Calculated properties

Q: What does SCAN+rVV10 give for monoclinic Zr2Hf4C3O2 (C2, No. 5) (remark: doubtful: it includes the strain energy of another functional's geometry)?
A: The energy of mixing ΔE_mix (reference states: Zr6C3O2 and Hf6C3O2, both in space group C2/m) is -0.016 meV atom⁻¹.